DFT results

4H-SiC, interstitial H atom complexed with a substitutional vanadium impurity at the Si site, 4H polytype, charge 0, spin 1, on the quasi-cubic site of Si, about Cs symmetry, nucleus: Si with 4 C at 1.85 to 1.93 Å, 2.76 Å from the atom with the most spin | hybrid DFT (HSE06) (remark: the isotropic part lacks core polarization) | isotropic ²⁹Si hyperfine coupling a: -19.7 MHz | axial ²⁹Si hyperfine coupling b (A∥ = a + 2b): -0.84 MHz
AlN, substitutional Ag impurity at the Al site, charge -1, spin 1/2, about C3v symmetry, nucleus: Al with 4 N at 1.84 to 1.91 Å, 4.97 Å from the atom with the most spin, mean of 3 alike | r²SCAN on HSE06 geometries (remark: the isotropic part lacks core polarization) | isotropic ²⁷Al hyperfine coupling a: 1.84 MHz | axial ²⁷Al hyperfine coupling b (A∥ = a + 2b): 0.89 MHz
amorphous oxide of In and Ga in the atomic ratio 2:1, O atom (bonded to 4 In; 3.07 Å from the defect) at interstitial H (charge -1; as H on metal; nearest metals In at 2.0 Å, In at 2.0 Å, Ga at 3.0 Å, Ga at 3.2 Å and In at 3.5 Å) | DFT (r2SCAN) (remark: such values missed their lab check; a learned potential made the glass; usually not the lowest form at this charge; includes a lasting rearrangement of the glass) | quadrupole coupling C_Q of ¹⁷O: 1.98 MHz | field-gradient asymmetry η: 0.49
gas-phase dissociative ionization e⁻ + AlMe2(hmds) → AlMe2 + hmds⁺ (rearranged) + 2 e⁻, hmds: bis(trimethylsilyl)amido | r²SCAN-D4//ωB97X-D3(BJ) (remark: not checked against measurements) | thermochemical threshold energy at 0 K: 10.37 eV
amorphous Hf0.5Zr0.5O2 on amorphous SiO2, O atom (bonded to 3 Zr at 2.02 to 2.09 Å; 2.3 Å from the defect's centre; 5.2 Å into the amorphous Hf0.5Zr0.5O2 from the interface) at an O vacancy (charge 0; 5.6 Å into the amorphous Hf0.5Zr0.5O2 from the interface) in a stack | hybrid DFT (HSE06) (remark: one small model of the interface; includes a wider rearrangement of the stack) | intrinsic-atomic-orbital (IAO) charge of O (ground state): -0.74 e
tetragonal Al2SbAs (P-4m2), substitutional Na impurity at the Al site, an ordered alloy | DD-RSH-CAM | distance from the Na atom to its nearest neighbour, As (charge 0): 2.67 Å | displacement of the Na atom from the lattice site (charge 0): 0.72 Å | distance from the Na atom to its nearest neighbour, As (charge -1): 2.63 Å | displacement of the Na atom from the lattice site (charge -1): 0.50 Å | distance from the Na atom to its nearest neighbour, As (charge -2): 2.65 Å | displacement of the Na atom from the lattice site (charge -2): 0.38 Å
alpha-quartz SiO2, N-Al pair (N_O–Al_Si), in its lowest form at each charge | hybrid DFT (HSE06) (remark: depends on the cell's size; its two charges lie on unlike sites or axes; not checked against measurements) | pressure coefficient of the transition level's height above the valence band (+1/0): 170 meV/GPa | pressure coefficient of the transition level's depth below the conduction band (+1/0): -65 meV/GPa
α-AlF3(01-12) (CN = 5 site), ligand transfer F* + GaCl3 → Cl* + GaFCl2, which hands Cl to a top Al atom (originally bonded to 5 F), 1.92 nm² cell | rev-vdW-DF2//r²SCAN+rVV10 (remark: not checked against measurements) | energy of the most strongly bound state found (relative to the separated reactants): -1.58 eV
hydroxylated rutile SnO2(110), with 4.7 terminal OH and 4.7 bridging OH per nm², ordered monolayer of the aminosilane C14H16F17NSi (O-H* + R-SiMe2(NMe2) → O-SiMe2R* + HNMe2, R = 1H,1H,2H,2H-perfluorodecyl), 2.33 molecules per nm², 1 per cell | optB88-vdW on rev-vdW-DF2 geometries (remark: this kind of calculation missed its lab check; sensitive to the slab's thickness; such changes were mostly too negative) | change in work function on coating (the step in the vacuum level, with no band bending): 0.49 eV
bare hexagonal La2O3(0001), Cl atom (in ClF; bonded to F, and to La of the surface) of reacted ClF3 (split into ClF (on La) and 2 × F (on La)), coverage 0.83 per nm² | r²SCAN on r²SCAN+rVV10 geometries (remark: other products may be lower) | Bader charge of Cl (ground state): 0.33 e
zinc blende BN, H-H pair (H_i–H_i), charge +1, spin 1/2, about C3v symmetry, nucleus: H with 1 N at 0.98 Å and 1 B at 1.42 Å, part of the defect, 2.73 Å from the atom with the most spin | PBEsol on HSE06 geometries (remark: this charge is never the stable one) | isotropic ¹H hyperfine coupling a: -4.74 MHz | axial ¹H hyperfine coupling b (A∥ = a + 2b): 11.0 MHz | net spin on the atom (in its Voronoi cell): 0.018 electrons
CHCHNH* → CHCHN* + H* on the Al-terminated NiAl(100) surface | RPBE//rev-vdW-DF2 (remark: not checked against measurements) | reaction energy (each species adsorbed separately): -0.14 eV
reaction SiH3Cl* → SiH3* + Cl* on Ni-terminated δ-Ni2Si(100) (axes b < a < c) precovered with 2.9 CH2CHCH2 per nm², 1.05 nm² cell | optB88-vdW//rev-vdW-DF2 (remark: not checked against measurements; the layer rearranges into a higher form than its reference, and a lower one may exist) | reaction energy (each species adsorbed separately): -0.24 eV
the reaction Hf(cyclo[CCHCHCHCH])Cl3* → HfCl3* + cyclo[CCHCHCHCH]* on Hf/N-terminated HfN(100) | harmonic transition-state theory on rev-vdW-DF2 (remark: this method missed its lab check on barriers) | log10 of the forward rate constant in s⁻¹ (200 °C): -11.3 | log10 of the forward rate constant in s⁻¹ (300 °C): -7.0 | log10 of the forward rate constant in s⁻¹ (400 °C): -4.0 | log10 of the backward rate constant in s⁻¹ (300 °C, per site at unit coverages): 5.3
clean (0001) surface of ruthenium, band of the skeletal bend at CH2 bonded to C and two Ru (mixed with the symmetric Ru-C stretch of CH2 bonded to C and two Ru; one mode per cell) at the reacting site after the step Et* → CH2=CH2* + H* (earlier: Et is adsorbed alone), 1.0 nm² cell | rev-vdW-DF2 (remark: such values missed their lab check in r2SCAN+rVV10; the product may have lower forms) | harmonic wavenumber: 444 cm-1
product complex of the gas-phase ligand exchange Mo((CH3)3CN)2(N(CH3)2)2 + Al(CH3)3 → Mo((CH3)3CN)2(N(CH3)2)(CH3) + Al(N(CH3)2)(CH3)2, singlet | PW6B95-D3(BJ)//ωB97X-D3(BJ) (remark: not checked against measurements) | enthalpy at 298 K relative to the separated reactants: -175.5 kJ/mol